Relaxed structures from a DFT study of interstitial Ag at the Frank partial of interstitial type in Si (Fd-3m)

They can include metastable forms and reference structures, such as a clean host or a free molecule. Learned potentials proposed many of the starting structures, and made any amorphous part.

The defect in the dipole's cell (AgSi624, charge -1), relaxed in r2SCAN:
625
Lattice="20.0514 -20.3168 -0.0005 20.2121 20.3168 -0.0013 0 0 15.3992" pbc="T T T"
Si 25.351 -12.41 0.022
Si 18.636 -9.764 0.018
Si 14.125 -9.123 0.003
Si 20.884 -9.028 0.039
Si 14.143 -6.74 0.043
Si 18.81 9.021 0.038
Si 25.59 9.229 0.016
Si 21.059 9.774 0.016
Si 14.343 12.389 0.022
Si 25.367 -10.071 0.061
Si 27.654 -9.551 0.106
Si 27.655 -7.176 0.124
Si 20.907 -6.681 0.08
Si 23.183 -6.012 0.099
Si 16.374 -5.883 0.068
Si 23.22 -3.645 0.137
Si 16.389 -3.507 0.119
Si 11.808 -2.796 0.121
Si 18.664 -2.736 0.129
Si 21.047 2.746 0.127
Si 27.923 3.306 0.069
Si 23.322 3.534 0.11
Si 16.462 3.604 0.14
Si 23.339 5.92 0.064
Si 16.506 5.979 0.1
Si 9.78 6.551 0.133
Si 18.785 6.669 0.078
Si 25.551 6.847 0.061
Si 12.048 7.127 0.12
Si 12.048 9.505 0.105
Si 14.33 10.046 0.059
Si 29.934 -6.644 0.153
Si 29.96 -4.276 0.215
Si 25.499 -2.964 0.165
Si 18.716 -0.366 0.193
Si 20.989 0.373 0.192
Si 14.175 2.894 0.168
Si 9.759 4.157 0.177
Si 25.471 -0.563 0.27
Si 14.182 0.477 0.281
Si 11.921 -0.288 0.427
Si 27.753 0.007 0.39
Si 31.337 1.342 1.446
Si 8.294 -1.33 1.472
Si 6.007 -1.131 1.595
Si 33.631 1.15 1.596
Si 19.726 -19.145 1.749
Si 35.835 -1.946 1.743
Si 33.726 -1.114 1.664
Si 5.945 1.129 1.652
Si 3.832 1.954 1.738
Si 37.789 1.982 1.73
Si 22.077 18.354 1.73
Si 19.928 19.16 1.749
Si 17.547 -15.992 1.835
Si 6.393 -4.753 1.842
Si 8.512 -3.623 1.841
Si 31.165 3.66 1.816
Si 33.287 4.795 1.832
Si 22.131 16.014 1.834
Si 24.111 -16.065 1.869
Si 19.744 -15.206 1.854
Si 26.44 -13.263 1.946
Si 13.068 -13.189 1.864
Si 19.743 -12.875 1.897
Si 15.253 -12.22 1.888
Si 21.98 -12.154 1.92
Si 15.265 -9.86 1.925
Si 10.811 -9.539 1.89
Si 17.495 -9.015 1.947
Si 10.868 -7.169 1.888
Si 33.335 -4.747 1.902
Si 35.626 -4.249 1.87
Si 6.358 4.732 1.899
Si 28.838 7.253 1.886
Si 22.208 9.037 1.946
Si 28.897 9.623 1.893
Si 24.428 9.917 1.934
Si 17.713 12.153 1.919
Si 24.439 12.269 1.891
Si 19.946 12.885 1.897
Si 13.259 13.243 1.949
Si 26.626 13.24 1.867
Si 19.938 15.217 1.853
Si 28.744 -10.461 2.035
Si 22.003 -9.82 1.961
Si 24.28 -9.201 1.987
Si 24.302 -6.84 2.022
Si 17.516 -6.653 1.989
Si 26.586 -6.232 2.049
Si 12.983 -6.006 1.971
Si 19.778 -5.888 2.008
Si 12.977 -3.577 2.036
Si 19.813 -3.524 2.049
Si 24.478 2.73 2.031
Si 19.896 3.529 2.048
Si 19.928 5.893 2.007
Si 26.724 6.074 1.968
Si 13.117 6.198 2.049
Si 22.189 6.671 1.987
Si 15.397 6.821 2.022
Si 8.694 7.48 2.043
Si 15.42 9.184 1.987
Si 17.695 9.817 1.961
Si 10.965 10.405 2.042
Si 31.015 -7.545 2.06
Si 26.617 -3.828 2.085
Si 28.902 -3.21 2.143
Si 22.1 -2.803 2.065
Si 15.235 -2.726 2.051
Si 22.13 -0.423 2.12
Si 17.579 0.424 2.125
Si 17.608 2.799 2.067
Si 10.796 3.153 2.137
Si 26.715 3.636 2.06
Si 13.077 3.795 2.084
Si 15.313 -0.335 2.179
Si 24.397 0.329 2.168
Si 28.825 -0.777 2.444
Si 10.879 0.719 2.428
Si 8.823 -0.062 3.334
Si 30.856 0.079 3.334
Si 5.027 -1.918 3.543
Si 34.62 1.944 3.543
Si 32.527 -1.588 3.583
Si 2.871 -1.154 3.646
Si 36.778 1.175 3.643
Si 7.145 1.597 3.572
Si 20.741 -18.343 3.679
Si 36.831 -1.14 3.666
Si 2.829 1.157 3.662
Si 34.49 4.239 3.748
Si 18.918 18.357 3.681
Si 20.821 -16.002 3.774
Si 23.04 -15.268 3.797
Si 16.45 -15.223 3.764
Si 23.072 -12.956 3.841
Si 16.418 -12.899 3.807
Si 18.633 -12.099 3.826
Si 11.953 -10.212 3.814
Si 7.586 -7.683 3.798
Si 9.717 -6.52 3.802
Si 5.185 -4.206 3.756
Si 9.737 -4.135 3.79
Si 32.246 -3.879 3.818
Si 7.444 3.878 3.82
Si 29.959 4.18 3.775
Si 29.986 6.573 3.794
Si 32.113 7.741 3.792
Si 27.75 10.273 3.818
Si 21.06 12.114 3.826
Si 23.269 12.935 3.811
Si 16.621 12.955 3.842
Si 16.645 15.27 3.798
Si 23.227 15.255 3.767
Si 18.859 16.014 3.774
Si 25.354 -12.404 3.871
Si 25.371 -10.063 3.909
Si 18.642 -9.758 3.868
Si 14.111 -9.148 3.852
Si 20.892 -9.016 3.889
Si 14.135 -6.756 3.892
Si 20.92 -6.666 3.929
Si 23.2 -5.984 3.949
Si 16.369 -5.892 3.917
Si 23.346 5.908 3.911
Si 18.786 6.667 3.929
Si 25.573 6.805 3.893
Si 18.81 9.019 3.889
Si 25.594 9.199 3.853
Si 21.058 9.772 3.868
Si 14.33 10.046 3.911
Si 14.344 12.39 3.874
Si 27.658 -9.54 3.954
Si 27.656 -7.16 3.971
Si 29.924 -6.588 3.986
Si 29.938 -4.193 4.036
Si 23.243 -3.608 3.989
Si 16.387 -3.514 3.968
Si 25.53 -2.905 4.017
Si 11.806 -2.8 3.97
Si 18.664 -2.74 3.978
Si 18.718 -0.368 4.041
Si 20.994 0.371 4.039
Si 21.052 2.745 3.974
Si 27.904 2.817 3.966
Si 14.175 2.892 4.018
Si 23.333 3.522 3.959
Si 16.463 3.602 3.99
Si 9.758 4.156 4.027
Si 16.507 5.977 3.95
Si 9.781 6.549 3.983
Si 12.049 7.123 3.973
Si 12.049 9.499 3.96
Si 25.519 -0.481 4.127
Si 14.181 0.475 4.131
Si 11.92 -0.291 4.277
Si 27.777 0.288 4.268
Si 8.294 -1.33 5.321
Si 31.368 1.356 5.329
Si 6.007 -1.13 5.445
Si 33.721 -1.11 5.515
Si 5.943 1.13 5.503
Si 33.656 1.153 5.455
Si 19.723 -19.143 5.599
Si 35.831 -1.944 5.592
Si 3.83 1.954 5.589
Si 37.786 1.983 5.581
Si 22.076 18.359 5.582
Si 19.927 19.163 5.601
Si 24.112 -16.065 5.718
Si 17.546 -15.991 5.683
Si 19.743 -15.204 5.702
Si 13.066 -13.193 5.715
Si 19.745 -12.873 5.746
Si 15.251 -12.221 5.736
Si 10.809 -9.553 5.739
Si 10.865 -7.178 5.736
Si 6.391 -4.754 5.69
Si 33.33 -4.737 5.747
Si 35.624 -4.247 5.718
Si 8.51 -3.623 5.691
Si 31.174 3.659 5.683
Si 6.358 4.733 5.748
Si 33.291 4.795 5.684
Si 28.838 7.225 5.731
Si 28.896 9.603 5.736
Si 24.441 12.259 5.735
Si 19.945 12.886 5.746
Si 26.624 13.239 5.715
Si 19.937 15.218 5.703
Si 22.128 16.02 5.683
Si 26.441 -13.26 5.794
Si 21.982 -12.15 5.768
Si 15.264 -9.862 5.774
Si 22.006 -9.816 5.81
Si 24.284 -9.194 5.835
Si 17.495 -9.015 5.796
Si 17.517 -6.654 5.837
Si 12.981 -6.014 5.82
Si 26.729 6.046 5.814
Si 22.195 6.663 5.835
Si 22.21 9.03 5.794
Si 15.42 9.183 5.836
Si 17.694 9.816 5.81
Si 24.434 9.901 5.773
Si 17.713 12.152 5.769
Si 13.256 13.252 5.795
Si 28.744 -10.457 5.881
Si 31.008 -7.519 5.892
Si 24.307 -6.831 5.871
Si 26.589 -6.218 5.896
Si 19.78 -5.886 5.857
Si 26.624 -3.81 5.933
Si 12.975 -3.582 5.885
Si 19.815 -3.523 5.899
Si 22.102 -2.798 5.917
Si 15.233 -2.729 5.9
Si 24.478 2.736 5.898
Si 17.61 2.797 5.917
Si 19.901 3.525 5.898
Si 26.731 3.601 5.883
Si 13.077 3.791 5.934
Si 19.931 5.89 5.856
Si 13.118 6.193 5.899
Si 15.397 6.82 5.872
Si 8.695 7.483 5.892
Si 10.961 10.422 5.882
Si 28.901 -3.165 5.989
Si 22.129 -0.42 5.973
Si 15.313 -0.337 6.027
Si 24.393 0.339 6.026
Si 17.579 0.421 5.974
Si 10.796 3.152 5.986
Si 28.808 -0.719 6.283
Si 10.879 0.719 6.277
Si 8.823 -0.062 7.183
Si 30.848 0.088 7.199
Si 5.028 -1.917 7.392
Si 32.519 -1.583 7.435
Si 7.146 1.597 7.421
Si 34.627 1.947 7.407
Si 20.736 -18.343 7.532
Si 2.872 -1.154 7.497
Si 36.826 -1.14 7.517
Si 2.826 1.157 7.514
Si 36.782 1.175 7.499
Si 18.914 18.357 7.531
Si 20.82 -16.002 7.623
Si 23.039 -15.268 7.645
Si 16.453 -15.221 7.614
Si 7.587 -7.686 7.642
Si 9.717 -6.522 7.65
Si 5.184 -4.204 7.604
Si 9.737 -4.136 7.637
Si 29.956 4.183 7.634
Si 34.494 4.242 7.601
Si 32.112 7.741 7.643
Si 16.644 15.271 7.646
Si 23.226 15.257 7.611
Si 18.859 16.014 7.623
Si 23.072 -12.956 7.69
Si 16.419 -12.898 7.656
Si 25.354 -12.404 7.719
Si 18.634 -12.099 7.674
Si 11.953 -10.212 7.666
Si 18.642 -9.758 7.716
Si 14.11 -9.148 7.702
Si 20.893 -9.017 7.738
Si 14.135 -6.757 7.742
Si 32.247 -3.876 7.669
Si 7.444 3.879 7.67
Si 29.984 6.576 7.651
Si 25.574 6.798 7.733
Si 18.809 9.019 7.737
Si 25.595 9.193 7.697
Si 21.057 9.772 7.713
Si 27.751 10.268 7.659
Si 21.06 12.115 7.673
Si 14.343 12.392 7.72
Si 23.267 12.938 7.65
Si 16.62 12.956 7.691
Si 25.371 -10.063 7.757
Si 27.658 -9.54 7.801
Si 27.656 -7.16 7.815
Si 20.919 -6.666 7.778
Si 29.922 -6.586 7.826
Si 23.199 -5.985 7.799
Si 16.369 -5.893 7.766
Si 23.242 -3.61 7.839
Si 16.386 -3.514 7.817
Si 11.806 -2.8 7.819
Si 18.662 -2.74 7.827
Si 21.052 2.743 7.83
Si 27.897 2.822 7.826
Si 23.333 3.52 7.823
Si 16.462 3.602 7.838
Si 23.346 5.905 7.767
Si 16.506 5.976 7.798
Si 9.78 6.55 7.831
Si 18.785 6.667 7.776
Si 12.048 7.125 7.817
Si 12.048 9.502 7.799
Si 14.329 10.048 7.758
Si 29.939 -4.192 7.868
Si 25.529 -2.906 7.867
Si 18.716 -0.369 7.892
Si 20.991 0.369 7.892
Si 14.175 2.891 7.867
Si 9.758 4.157 7.876
Si 25.514 -0.483 7.982
Si 14.182 0.474 7.98
Si 11.92 -0.291 8.126
Si 27.764 0.293 8.137
Si 8.295 -1.33 9.169
Si 31.357 1.369 9.197
Si 6.008 -1.131 9.295
Si 33.645 1.154 9.312
Si 35.823 -1.943 9.442
Si 33.711 -1.11 9.371
Si 5.944 1.129 9.351
Si 3.832 1.954 9.437
Si 37.782 1.982 9.44
Si 22.077 18.355 9.431
Si 19.72 -19.145 9.454
Si 17.546 -15.992 9.533
Si 6.392 -4.752 9.536
Si 8.512 -3.622 9.539
Si 31.179 3.682 9.539
Si 33.297 4.805 9.535
Si 22.13 16.014 9.534
Si 19.928 19.161 9.45
Si 24.111 -16.065 9.568
Si 19.744 -15.206 9.552
Si 26.439 -13.262 9.643
Si 13.072 -13.183 9.564
Si 19.743 -12.875 9.595
Si 15.256 -12.217 9.584
Si 21.98 -12.154 9.617
Si 15.266 -9.858 9.623
Si 10.81 -9.542 9.589
Si 17.495 -9.015 9.644
Si 10.868 -7.171 9.584
Si 33.333 -4.74 9.594
Si 35.625 -4.247 9.567
Si 6.357 4.732 9.597
Si 28.837 7.248 9.582
Si 22.207 9.037 9.641
Si 28.896 9.619 9.583
Si 24.425 9.922 9.605
Si 17.713 12.153 9.618
Si 24.437 12.273 9.575
Si 19.946 12.885 9.595
Si 13.256 13.248 9.643
Si 26.626 13.241 9.559
Si 19.937 15.217 9.552
Si 28.743 -10.46 9.729
Si 22.003 -9.82 9.659
Si 24.281 -9.201 9.683
Si 31.011 -7.535 9.725
Si 24.302 -6.841 9.719
Si 17.515 -6.654 9.686
Si 26.586 -6.232 9.743
Si 12.983 -6.008 9.67
Si 19.776 -5.89 9.706
Si 12.976 -3.578 9.734
Si 19.81 -3.526 9.748
Si 15.235 -2.727 9.75
Si 19.895 3.528 9.747
Si 26.723 3.634 9.726
Si 19.927 5.893 9.704
Si 26.724 6.069 9.666
Si 13.117 6.198 9.746
Si 22.188 6.671 9.682
Si 15.397 6.821 9.72
Si 8.694 7.481 9.74
Si 15.42 9.184 9.684
Si 17.694 9.817 9.659
Si 10.963 10.411 9.723
Si 26.622 -3.828 9.777
Si 28.91 -3.2 9.825
Si 22.096 -2.807 9.768
Si 22.123 -0.428 9.826
Si 17.579 0.423 9.824
Si 24.483 2.727 9.764
Si 17.607 2.798 9.767
Si 10.796 3.153 9.835
Si 13.077 3.794 9.782
Si 15.313 -0.335 9.878
Si 24.388 0.322 9.884
Si 28.821 -0.768 10.116
Si 10.88 0.719 10.126
Si 8.824 -0.063 11.033
Si 30.829 0.085 11.055
Si 5.029 -1.921 11.242
Si 32.501 -1.588 11.286
Si 2.873 -1.156 11.346
Si 7.147 1.597 11.271
Si 34.605 1.945 11.27
Si 20.743 -18.345 11.38
Si 36.826 -1.14 11.365
Si 2.831 1.156 11.362
Si 36.766 1.174 11.355
Si 18.914 18.357 11.379
Si 20.819 -16.003 11.473
Si 23.038 -15.27 11.496
Si 16.453 -15.224 11.464
Si 23.069 -12.959 11.54
Si 16.417 -12.901 11.505
Si 18.631 -12.105 11.524
Si 11.971 -10.173 11.516
Si 7.591 -7.672 11.489
Si 9.72 -6.512 11.498
Si 5.188 -4.209 11.455
Si 9.74 -4.13 11.486
Si 32.253 -3.887 11.518
Si 7.444 3.879 11.519
Si 34.495 4.242 11.452
Si 30.008 4.33 11.483
Si 30.028 6.679 11.5
Si 25.543 6.863 11.549
Si 32.144 7.797 11.493
Si 25.586 9.24 11.527
Si 27.751 10.288 11.504
Si 21.061 12.115 11.524
Si 23.273 12.93 11.504
Si 16.62 12.956 11.54
Si 16.643 15.272 11.496
Si 23.23 15.25 11.464
Si 18.858 16.013 11.473
Si 25.351 -12.41 11.568
Si 25.367 -10.07 11.606
Si 18.635 -9.766 11.566
Si 14.123 -9.126 11.551
Si 20.883 -9.032 11.587
Si 14.142 -6.742 11.592
Si 20.902 -6.686 11.628
Si 23.178 -6.022 11.65
Si 16.374 -5.884 11.616
Si 23.337 5.919 11.611
Si 16.506 5.978 11.649
Si 18.785 6.669 11.627
Si 18.81 9.021 11.587
Si 12.047 9.505 11.65
Si 21.059 9.774 11.565
Si 14.33 10.046 11.607
Si 14.343 12.388 11.568
Si 27.654 -9.55 11.651
Si 27.652 -7.174 11.664
Si 29.928 -6.631 11.661
Si 29.955 -4.258 11.69
Si 23.207 -3.659 11.689
Si 16.389 -3.508 11.668
Si 25.485 -2.99 11.716
Si 11.808 -2.795 11.669
Si 18.664 -2.737 11.678
Si 18.717 -0.366 11.742
Si 20.99 0.373 11.742
Si 21.045 2.746 11.676
Si 14.175 2.894 11.717
Si 27.95 3.148 11.696
Si 23.32 3.533 11.665
Si 16.462 3.604 11.689
Si 9.758 4.157 11.726
Si 9.78 6.551 11.681
Si 12.047 7.128 11.668
Si 25.426 -0.599 11.843
Si 14.183 0.477 11.83
Si 11.921 -0.288 11.975
Si 27.702 -0.161 12.046
Si 8.295 -1.331 13.02
Si 6.008 -1.131 13.144
Si 31.295 1.364 13.05
Si 33.708 -1.113 13.212
Si 5.945 1.129 13.201
Si 33.604 1.153 13.169
Si 19.726 -19.146 13.3
Si 35.823 -1.94 13.289
Si 3.833 1.954 13.287
Si 37.789 1.98 13.283
Si 22.078 18.353 13.28
Si 19.929 19.16 13.299
Si 24.111 -16.065 13.418
Si 17.544 -15.994 13.384
Si 19.741 -15.209 13.403
Si 13.081 -13.169 13.413
Si 19.739 -12.879 13.446
Si 15.262 -12.21 13.435
Si 10.814 -9.524 13.438
Si 10.869 -7.159 13.435
Si 6.395 -4.755 13.389
Si 33.334 -4.75 13.445
Si 35.623 -4.245 13.418
Si 8.514 -3.623 13.39
Si 31.186 3.701 13.379
Si 6.357 4.732 13.448
Si 33.305 4.818 13.385
Si 28.843 7.299 13.429
Si 28.897 9.653 13.434
Si 24.444 12.262 13.435
Si 19.947 12.885 13.445
Si 26.629 13.237 13.414
Si 19.938 15.217 13.402
Si 22.131 16.013 13.383
Si 26.439 -13.262 13.494
Si 21.976 -12.16 13.468
Si 15.27 -9.852 13.473
Si 21.995 -9.829 13.51
Si 24.273 -9.218 13.535
Si 17.498 -9.012 13.495
Si 17.517 -6.65 13.537
Si 12.986 -6 13.52
Si 26.676 6.235 13.497
Si 22.189 6.675 13.534
Si 22.21 9.038 13.493
Si 15.42 9.184 13.535
Si 17.694 9.817 13.51
Si 24.436 9.907 13.471
Si 17.713 12.153 13.468
Si 13.258 13.241 13.493
Si 28.742 -10.46 13.581
Si 31.011 -7.531 13.589
Si 24.289 -6.862 13.571
Si 26.572 -6.265 13.598
Si 19.778 -5.888 13.557
Si 26.607 -3.874 13.633
Si 12.978 -3.574 13.585
Si 19.812 -3.523 13.599
Si 22.097 -2.805 13.617
Si 15.236 -2.724 13.6
Si 17.607 2.8 13.617
Si 24.486 2.766 13.593
Si 19.894 3.529 13.597
Si 13.077 3.795 13.633
Si 26.635 3.881 13.552
Si 19.928 5.894 13.555
Si 13.116 6.199 13.597
Si 15.397 6.822 13.571
Si 8.694 7.481 13.591
Si 10.962 10.414 13.58
Si 28.934 -3.414 13.687
Si 22.125 -0.419 13.675
Si 15.313 -0.333 13.728
Si 24.39 0.34 13.732
Si 17.579 0.425 13.674
Ag 28.246 1.591 13.727
Si 10.796 3.153 13.686
Si 28.835 -1.073 14.029
Si 10.88 0.719 13.977
Si 8.824 -0.063 14.883
Si 30.818 -0.002 14.88
Si 5.029 -1.921 15.092
Si 32.534 -1.617 15.139
Si 7.147 1.597 15.121
Si 34.619 1.946 15.098
Si 20.743 -18.345 15.229
Si 2.873 -1.156 15.195
Si 36.827 -1.141 15.213
Si 2.831 1.155 15.212
Si 36.776 1.173 15.195
Si 18.915 18.357 15.228
Si 20.819 -16.004 15.323
Si 23.038 -15.271 15.346
Si 16.452 -15.223 15.316
Si 7.591 -7.675 15.348
Si 5.188 -4.208 15.305
Si 9.74 -4.131 15.339
Si 34.495 4.241 15.3
Si 30.025 4.37 15.32
Si 30.033 6.709 15.345
Si 32.151 7.809 15.34
Si 16.644 15.271 15.346
Si 23.23 15.251 15.314
Si 18.859 16.013 15.323
Si 23.069 -12.959 15.391
Si 16.417 -12.9 15.358
Si 18.631 -12.103 15.376
Si 11.973 -10.165 15.364
Si 9.72 -6.514 15.352
Si 32.253 -3.906 15.37
Si 7.444 3.879 15.37
Si 27.752 10.284 15.37
Si 21.061 12.116 15.374
Si 23.273 12.93 15.356
Si 16.62 12.956 15.39
